Calculated properties

DD-r²SCAN predicts that palladium on a lattice site in Si (global-minimum configuration found for each charge state) has a relaxation volume (charge +2, Fermi level at the valence band top) of -0.4 Å³, a relaxation volume (charge +2, Fermi level at the conduction band bottom) of -5.9 Å³, a slope of the formation energy with tensile biaxial strain in the (001) plane (charge +2, Fermi level at the valence band top) of 3 meV/% and a slope of the formation energy with tensile strain under uniaxial stress along [110] (charge +2, Fermi level at the valence band top) of 2 meV/%.
optB88-vdW//r²SCAN+rVV10 predicts that the reaction SiH2Cl2 → SiH2Cl* + Cl* (opening one of the surface's Si-Ge bonds) on Cl-terminated Si0.5Ge0.5(100)-(2×1) (one Cl per dimer atom) (1.22 nm² supercell) (remark: not checked against measurements; one random arrangement of the alloy) has a reaction energy (from the separated reactants to the adsorbed products) of 1.04 eV.